Calculated properties

With HSE06, we obtain for a (0001) thin film of Fe2Co3 (slab thickness ca. 10 Å, Miller indices {111} referred to the underlying cubic lattice) (remark: not the ground state) a density of states within about 0.2 eV of the Fermi level of 0.423 states/eV per atom, a spin polarisation near the Fermi level of -48.55 % and a largest spin moment on one atom of 3.115 μB.

Calculations on the (010) NiCu2Al2 surface (space group Cm) (5.3 Å thick) with HISS (remark: doubtful) yield a density of states within about 0.2 eV of the Fermi level of 0.265 states/eV per atom.

Calculations on the (101) YPdBi2 surface (space group P4/nmm) (8.2 Å thick) with LDA yield a density of states within about 0.2 eV of the Fermi level of 0.671 states/eV per atom.

With PBEsol, we obtain for V4Fe5Al (space group P4/mmm) a density of states within about 0.2 eV of the Fermi level of 1.011 states/eV per atom, a spin polarisation near the Fermi level of 60.28 % and a largest spin moment on one atom of 0.990 μB.

Calculations on the (100) surface of Sr3Au2In7 (space group C2/m) (10.0 Å film) with r2SCAN yield a density of states within about 0.2 eV of the Fermi level of 0.487 states/eV per atom.

With r2SCAN+D3(BJ)-ATM, we obtain for the (100) Ti2Nb5Mo surface (space group I4/mmm) (11.4 Å thick) a density of states within about 0.2 eV of the Fermi level of 1.474 states/eV per atom.

Calculations on the (100) Ni7GaAs2 surface (space group I4/mmm) (7.2 Å thick) with BEEF-vdW (remark: doubtful: the cells may differ in a second way, such as a distortion that only some of them made, so their differences needn't come from the stated change) yield a density of states within about 0.2 eV of the Fermi level of 0.885 states/eV per atom.

Calculations on the (110) surface of Zr4PdAu (space group P4/mmm) (7.0 Å film) with r2SCAN+D3(BJ)-ATM yield a density of states within about 0.2 eV of the Fermi level of 1.449 states/eV per atom.

Calculations on the (110) Ba2Zn surface (space group I4/mmm) (14.3 Å thick) with LDA yield a density of states within about 0.2 eV of the Fermi level of 1.008 states/eV per atom.

Calculations on the (001) YScIr surface (space group Pnma) (8.6 Å thick) with vdW-DF-C09 yield a density of states within about 0.2 eV of the Fermi level of 0.915 states/eV per atom.

With HISS, we obtain for a (10-10) thin film of PtAg5 (~13 Å thick ({11-20} of the parent hexagonal lattice), outermost Ag replaced by Au) a density of states within about 0.2 eV of the Fermi level of 0.232 states/eV per atom.

Calculations on PdNi2Ge2 (space group Pm) with BLYP yield a density of states within about 0.2 eV of the Fermi level of 0.470 states/eV per atom.

Calculations on the (101) surface of Ti5AlPb2 (space group I4/mcm) (4.6 Å film) with HSE06 yield a density of states within about 0.2 eV of the Fermi level of 0.656 states/eV per atom.

With SCAN+rVV10, we obtain for CaMgYZn (space group P4mm) a density of states within about 0.2 eV of the Fermi level of 0.767 states/eV per atom and a mean Fermi velocity of 3.235 10⁵ m/s.

With PBEsol, we obtain for LaYPt2 (space group Amm2) a density of states within about 0.2 eV of the Fermi level of 0.655 states/eV per atom, a mean Fermi velocity of 4.856 10⁵ m/s, a shear modulus (Hill average) of 31.16 GPa, a Young's modulus (Hill average) of 84.91 GPa, a Poisson's ratio (Hill average) of 0.362 and a longitudinal speed of sound in a polycrystal of 3.590 km/s.

With HSE06, we obtain for the (100) surface of Ag2In3 (space group C2/m) (4.5 Å film) (remark: doubtful) a density of states within about 0.2 eV of the Fermi level of 0.353 states/eV per atom.

With HSE06, we obtain for the (101) surface of YMnGe (space group P4/nmm) (10.3 Å film) a density of states within about 0.2 eV of the Fermi level of 0.326 states/eV per atom, a spin polarisation near the Fermi level of -17.84 % and a largest spin moment on one atom of 3.914 μB.

With r2SCAN, we obtain for the (110) NbRhAu surface (space group I4mm) (11.9 Å thick) a density of states within about 0.2 eV of the Fermi level of 0.594 states/eV per atom.

Calculations on the (10-10) TaW4Mo surface (space group P-3m1) (11.7 Å thick) with PBEsol yield a density of states within about 0.2 eV of the Fermi level of 0.672 states/eV per atom.

With LDA, we obtain for MgSc3Ru2 (space group P4/mmm) (remark: doubtful) a density of states within about 0.2 eV of the Fermi level of 0.641 states/eV per atom.

With r2SCAN, we obtain for the (10-10) Pd6AlSn2 surface (space group P-62m) (18.2 Å thick) a density of states within about 0.2 eV of the Fermi level of 0.310 states/eV per atom.

With LDA, we obtain for the (110) Mg3PtAu2 surface (space group P4/mmm) (9.0 Å thick) (remark: doubtful) a density of states within about 0.2 eV of the Fermi level of 0.409 states/eV per atom.

Calculations on La2Au4Ag3 (space group Fmmm) with PBEsol yield a density of states within about 0.2 eV of the Fermi level of 0.531 states/eV per atom.

With PBEsol, we obtain for the (10-10) LaAg2Sn surface (space group P63/mmc) (12.4 Å thick) a density of states within about 0.2 eV of the Fermi level of 0.618 states/eV per atom.

Calculations on the (100) surface of NiCu3 (space group I4/mmm) (5.3 Å film) with r2SCAN yield a density of states within about 0.2 eV of the Fermi level of 0.627 states/eV per atom.

With r2SCAN+rVV10, we obtain for Pd2GeSi (space group P4mm) a density of states within about 0.2 eV of the Fermi level of 0.231 states/eV per atom and a mean Fermi velocity of 7.761 10⁵ m/s.

With HSE03, we obtain for the (001) surface of Nb6Mo5Ge (space group Immm) (13.5 Å film) a density of states within about 0.2 eV of the Fermi level of 0.631 states/eV per atom.

Calculations on the (101) BaCaSb surface (space group P4/nmm) (12.9 Å thick) with optB86b-vdW yield a density of states within about 0.2 eV of the Fermi level of 1.013 states/eV per atom.

With PBEsol, we obtain for the (101) rutile tungsten dioxide surface (4.7 Å thick) a density of states within about 0.2 eV of the Fermi level of 0.354 states/eV per atom.

Calculations on the (110) surface of VNi2Zn (space group P4/mmm) (9.0 Å film) with r2SCAN+rVV10 yield a density of states within about 0.2 eV of the Fermi level of 0.716 states/eV per atom.

With HISS, we obtain for Nb2PdSi2 (space group P4/mbm) a density of states within about 0.2 eV of the Fermi level of 0.419 states/eV per atom.

With rVV10, we obtain for the (110) CsCl-type VRu surface (10.5 Å thick) a density of states within about 0.2 eV of the Fermi level of 1.258 states/eV per atom.